compound & system & functional & remark & E_slab+ads − E_slab − E_ads,free [eV] \\
\hline
ClF3 on Si(100)-(2×1) with each dimer atom capped by a single F & coverage 0.85 per nm², intact & ωB97M-V//r2SCAN+rVV10 & not checked against measurements; at best metastable, as a reacted form is lower in r2SCAN+rVV10 & -0.56 \\
octafluorocyclobutane adsorbed on β-Si3N4(0001) with 6.0 NH2 and 6.0 NH per nm² & coverage 0.67 per nm², intact & ωB97M-V//r2SCAN+rVV10 & not checked against measurements & -0.40 \\
HF adsorbate on the (101) surface of α-cristobalite SiO2 bearing 2.4 Me3SiO– and 2.4 OH groups per nm² & coverage 0.61 per nm², intact & rev-vdW-DF2//r2SCAN+rVV10 & not checked against measurements; one of several forms of this termination & -0.63 \\
SrCp2 adsorbed on bare Cu(111) & coverage 1.14 per nm², intact & rev-vdW-DF2 & the same calculation in r2SCAN+rVV10 missed its lab check & -1.13 \\